| compound | functional | remark | distance to the nearest Ti atom (at the easiest hop's saddle) [Å] | height above the clean surface's outermost atom (at the easiest hop's saddle) [Å] | magnitude of its Hirshfeld spin moment (at the easiest hop's saddle) [μB] |
|---|---|---|---|---|---|
| W adatom on Ti(0001) | PBEsol | the program warned about an electronic state; functionals disagree on its spin | 2.29 | 1.53 | 0.00 |